DFT results

We ran GGA-PBE on silicon(IV) sulfide [P3221] and found that its calculated energy band gap is 2.34 eV.
When a neutral vanadium-on-molybdenum antisite defect in MoVS2Te2 [P3m1] (simulation box of 24 atoms) is calculated with r2SCAN+D3(BJ), the DOS within ~0.4 eV of EF is 0.357 states/eV per atom, the spin polarization near EF is -10.63 %, the net spin magnetic moment per cell is 4.073 Bohr magnetons and the maximum atom-resolved spin moment is 0.886 Bohr magnetons.